Computed values

Q: What does harmonic transition-state theory on r2SCAN+rVV10//rev-vdW-DF2 give for the reaction AlH(CH$_{3}$)$_{2}$Cl* + TaCl$_{4}$* → Ta(CH$_{3}$)Cl$_{4}$* + AlH(CH$_{3}$)Cl* on the Al-terminated Al$_{3}$Ta(110) surface (remark: the same calculation in rev-vdW-DF2 missed its lab check on barriers; the program warned about an electronic state; the saddle is only one stage's, and another may be higher; the barrier may be too low, as DFT didn't follow the whole path; DFT didn't follow the whole path)?
A: The log10(k$_{f}$/s⁻¹) at 200 °C, per site at unit coverages is -8.7, the log10(k$_{f}$/s⁻¹) at 300 °C, per site at unit coverages is -5.2 and the log10(k$_{f}$/s⁻¹) at 400 °C, per site at unit coverages is -2.8.

Task: estimate the ωB97M-V//ωB97X-D3(BJ) result for the gas-phase dissociation SnMe3(acac)⁻ → SnMe2(acac) + CH3⁻ (acac: acetylacetonato) (remark: not checked against measurements).
Answer: energy change on dissociation at 0 K 2.99 eV

Task: estimate the harmonic transition-state theory on optB88-vdW//rev-vdW-DF2 result for Al(CH$_{3}$)$_{2}$Cl* dissociation to Al(CH$_{3}$)Cl* + CH$_{3}$* on RuAl(100)-Al (remark: the same calculation in rev-vdW-DF2 missed its lab check on barriers).
Answer: log10 of the rate constant of the forward reaction in s⁻¹ at 200 °C 4.7, log10 of the rate constant of the forward reaction in s⁻¹ at 300 °C 6.2, log10 of the rate constant of the forward reaction in s⁻¹ at 400 °C 7.2, log10 k$_{b}$ (s⁻¹ per site, unit coverages) at 300 °C 7.7 and log10 of the probability of reaction per surface impingement from the gas at 300 °C 0.0

Task: estimate the r2SCAN+rVV10//rev-vdW-DF2 result for the reaction CH2CH* → CH2* + CH* on Mo(110) (remark: not checked against measurements).
Answer: ΔE of reaction with adsorbates at infinite separation -0.52 eV

Task: estimate the r2SCAN ΔSCF on r2SCAN+rVV10 geometries result for an O atom (bonded to H and C, and to Hf of the surface) of intact adsorbed EtOH on amorphous HfO$_{2}$ with a surface OH density of 6.7 nm⁻² (coverage 0.84 per nm²) (remark: not checked against measurements; one small patch, and a learned potential made the glass).
Answer: core-level O 1s binding-energy shift (relative to O bonded to H and C in gaseous EtOH) -0.71 eV, initial-state part of the O 1s shift (relative to O bonded to H and C in gaseous EtOH) 1.14 eV and final-state (screening) part of the O 1s shift (relative to O bonded to H and C in gaseous EtOH) -1.85 eV

Task: estimate the ωB97M-V//r2SCAN+rVV10 result for the etch step (*O)3Si(OH) + HF(g) + HF(g) → (*O)2SiF(OH) + *OH + HF(g) (HF breaking the Si-O back bond, with a second HF as the proton's relay) on amorphous SiO$_{2}$ (4.1 OH/nm²) (at a site where one Si atom starts bonded to O at 1.60, O at 1.63, O at 1.64, O at 1.64 Å, 1.45 nm² cell) (remark: r2SCAN+rVV10 missed its lab check on barriers; one patch of a glass that a learned potential made; one site of one small amorphous model; the surface is metastable, as it has a lower form).
Answer: barrier height measured from the adsorbed state 1.09 eV, relative energy of the transition state, with the separated reactants as zero 0.17 eV and reverse barrier from the adsorbed products 1.40 eV

Task: estimate the RPBE//r2SCAN+rVV10 result for the reaction N-H* + HfCl4 → N-HfCl3* + HCl (first ligand exchange) on TiN(111), with a full layer of NH in the places of the next N (0.93 nm² cell) (remark: not checked against measurements).
Answer: energy of adsorption before reaction, with negative values for bound states 0.40 eV, reaction energy from separated reactants to separated products 0.06 eV, E$_{rxn}$ with the gaseous product still adsorbed, relative to the separated reactants 0.01 eV and desorption energy E$_{des}$ (gaseous product) 0.05 eV

Task: estimate the HSE06 result for an O atom (bonded to 2 Si at 1.61 to 1.67 Å with an angle of 125°; 2.3 Å from the defect's centre; 0.8 Å into the amorphous Si3N4 from the interface) at a Si dangling bond (backed by two N and one O) with added Cl (charge 0; 0.1 Å into the amorphous SiO2 from the interface) in a stack of SiO$_{2}$/Si$_{3}$N$_{4}$ (remark: one small model of the interface).
Answer: ground-state O partial charge from intrinsic atomic orbitals -0.89 e

Q: What does r²SCAN give for Si replacing C at the coherent twin interface with (111) twin plane in carbon [Fd$\bar{3}$m, cubic] (charge 0)?
A: The QTAIM charge of Si in the site adjacent to the fault plane is 3.06 e, the shortest interatomic distance from Si at the site adjacent to the fault plane (closest site) is 1.725 Å, the net atomic charge of Si from Bader analysis, far from the fault is 3.07 e, the nearest-neighbor distance of Si far from the fault is 1.723 Å and the relaxation volume far from the fault is 9.0 Å³.

Task: estimate the transition-state theory on optB88-vdW//r2SCAN+rVV10 (no better than guessing on published processes) result for the initial uptake of dichlorobis(cyclopentadienyl)hafnium after the inhibitor acetylacetone (enol) (100 Pa; a full layer wherever it stays) on clean Cu(111) compared with amorphous HfO$_{2}$ with an OH density of 6.7 nm⁻² (precursor at 10 Pa) (remark: r2SCAN+rVV10 missed its lab check on sticking probabilities; first steps on ideal surfaces, not a film's selectivity; one patch of a glass that a learned potential made; the limits are for a further step that takes 1 s or no time; this approach missed its lab check on selectivity; uptake on Cu(111) may be too low; uptake on HfO2 is rough).
Answer: lower limit of log10 of the uptake-rate ratio Cu(111)/HfO$_{2}$ at 150 °C 10.7, lower limit of log10 of the uptake-rate ratio Cu(111)/HfO$_{2}$ at 250 °C 6.4, lower limit of log10 of the uptake-rate ratio Cu(111)/HfO$_{2}$ at 350 °C 5.0, upper limit of log10 of the uptake rate on Cu(111) over that on HfO$_{2}$ at 150 °C 18.0, upper limit of log10 of the uptake rate on Cu(111) over that on HfO$_{2}$ at 250 °C 14.5 and upper limit of log10 of the uptake rate on Cu(111) over that on HfO$_{2}$ at 350 °C 13.4

Task: estimate the RPBE//rev-vdW-DF2 result for the elementary step SiCl$_{2}$I$_{2}$* + * → SiCl$_{2}$I* + I* on Mo$_{3}$Si(110) with Si termination (remark: not checked against measurements).
Answer: ΔE of reaction with adsorbates at infinite separation -0.56 eV

Task: estimate the ωB97M-V/C-PCM//B3LYP-D4 result for the aqueous cleavage of the Si-N bond of Si(NH2)3-N(SiH3)2 (a cluster model of silicon nitride) by HF (3 further explicit waters, etchant at 1 mol/L, associative path) (remark: this method missed its lab check; in ωB97M-V/SMD it lies below a neighboring minimum, so is no barrier from that side).
Answer: Gibbs energy at 25 °C of the fifth transition state, in which the silicon–nitrogen bond breaks, measured from the separate reactants 14.8 kJ mol⁻¹

Q: What does r2SCAN+rVV10 give for La,F-codoped polar orthorhombic HfO$_{2}$ (Pca2₁) with La on 12.5% of cation sites and F on 6.25% of anion sites (stress-free, one quasi-random Hf28La4O60F4 cell, uniform polarization reversal with the polar and spacer layers swapping roles) (remark: this method missed its lab check; another path to the same state is lower; real films switch at far lower fields)?
A: The E$_{c}$ (intrinsic, max. path slope, forward) is 15.7 MV/cm and the intrinsic coercive field from the maximum slope of the switching path, backward is 5.7 MV/cm.

Task: estimate the rev-vdW-DF2 result for the reaction Co(CH2CHCH2)(CO)3(g) + 2 SiH4(g) → CoSi2(s) + 3/2 C2H2(g) + 3 CO(g) + 5 H2(g) (remark: this method missed its lab check, putting depositions too far uphill).
Answer: reaction energy (electronic) 4.17 eV, Gibbs reaction energy at 200 °C, all gases at 1 bar each -0.39 eV, Gibbs reaction energy at 300 °C, all gases at 1 bar each -1.21 eV and Gibbs reaction energy at 400 °C, all gases at 1 bar each -2.05 eV

Q: What does HISS give for an O vacancy near an interface of the HfO$_{2}$/SiO$_{2}$/Si(001) stack (0.5 Å into the amorphous SiO2 from interface 2, the first interface of SiO2 with HfO2, at a site bonded to 2 Hf + 1 Si, Fermi level at the VBM of Si, against O2 molecules) (remark: one site in one model; a nearby site is lower; a lower state of another sort isn't counted; not checked against measurements)?
A: The defect formation energy in charge state +1 is 5.68 eV.

Task: estimate the LC-ωPBE-D3(BJ)/SMD//B3LYP-D4 result for the aqueous cleavage of the Ge-O bond of Ge(OH)2F-OGe(OH)3 (a cluster model of GeO2) by water (3 further explicit waters, in pure water, associative path) (remark: this method missed its lab check).
Answer: free energy of the Ge–O bond-breaking transition state TS4 relative to the isolated reactants at 25 °C 23.0 kJ mol⁻¹ and relative free energy of the product complex (PC) at 25 °C, with the sum of the isolated reactants set to zero 11.5 kJ mol⁻¹

Q: What does RPBE//rev-vdW-DF2 give for SiHCl3 adsorbed on Ni/Si-terminated NiSi(111) precovered with 2.6 Si per nm² (1.16 nm² cell) (remark: the same calculation in rev-vdW-DF2 missed its lab check on clean surfaces)?
A: The ΔE$_{ads}$ (negative for stable adsorption) is 0.23 eV and the ΔE$_{ads}$ relative to the clean surface (positive = weaker adsorption) is 0.03 eV.

Q: What does rev-vdW-DF2 give for SiCl$_{2}$OCH(CH$_{3}$)$_{2}$* → CH$_{3}$CH(CH$_{3}$)O* + SiCl$_{2}$* on Si-terminated C54-TiSi$_{2}$(111) (remark: not checked against measurements)?
A: The ΔE of reaction with adsorbates at infinite separation is 0.43 eV.

Task: estimate the scalar-relativistic r2SCAN result for an isolated neutral Zn–Ru atom pair (lowest electronic state found).
Answer: energy of the next electron configuration found above the lowest at 1.8 Å separation 0.56 eV, energy of the next electron configuration found above the lowest at 2 Å separation 0.14 eV, energy of the next electron configuration found above the lowest at 2.2 Å separation 0.20 eV and energy of the next electron configuration found above the lowest at 2.4 Å separation 0.12 eV

Q: What does rev-vdW-DF2 give for an adlayer of chd on Ir(111) (1.03 nm² cell, chd: 1,3-cyclohexadiene) (remark: not checked against measurements; at best metastable in rev-vdW-DF2; a forced packing, past saturation)?
A: The average adsorption energy per adsorbate at a coverage of 3.9 nm⁻² (negative if bound) is -1.29 eV.

Task: estimate the r2SCAN+rVV10 result for the P21/c monoclinic phase of Hf$_{0.5}$Zr$_{0.5}$O$_{2}$ with Er dopants at 6.25% of cation sites and charge-neutralizing O vacancies at 1.56% of sites (clamped to the polar phase's (001) plane at +2% biaxial strain, in its own lowest orientation, one quasi-random Hf15Zr15Er2O63 cell).
Answer: cell volume normalized per cation site 35.20 Å³ and σ$_{in}$-plane, mean (+ tensile, − compressive) 0.0 GPa

Task: estimate the r2SCAN+rVV10 result for wurtzite-structure ZnO with 4.17% cation-site occupancy by silicon and 4.17% charge-compensating metal-site vacancies (stress-free, one quasi-random Zn44Si2O48 cell, single domain) (remark: this method missed its lab check).
Answer: 33 component of the piezoelectric strain tensor d 12.8 pm/V, 31 component of the piezoelectric strain tensor d -6.4 pm/V, 15 component of the piezoelectric strain tensor d -14.6 pm/V and d$_{33}$,f of a substrate-clamped film along the c axis 6.37 pm/V

Task: estimate the DD-r2SCAN result for oxygen-site nitrogen (N$_{O}$) in indium gallium zinc oxide [P2/m, monoclinic] (with its cations ordered, on the O site with 2 Ga + 2 Zn neighbours at a mean 2.03 Å, net spin 2 μB at charge +1 and 1 μB at charge 0, in a metastable form at charge +1) (remark: one charge is never the lowest (negative U)).
Answer: E(+1/0) - E$_{VBM}$ 0.84 eV and E$_{CBM}$ - E(+1/0) 3.24 eV

Q: What does r2SCAN+rVV10 give for one Rh atom on free-standing monolayer 1H-WS2 with one W vacancy (at the transition state for passing through)?
A: The magnitude of z relative to the sheet midplane is 2.03 Å, the Rh Bader charge is 0.39 e, the Hirshfeld moment on Rh is 0.66 μB, the total spin moment M$_{tot}$ is 1 μB, the shortest Rh–S distance d$_{min}$ is 2.18 Å and the ΔE$_{def}$(sheet) is 0.62 eV.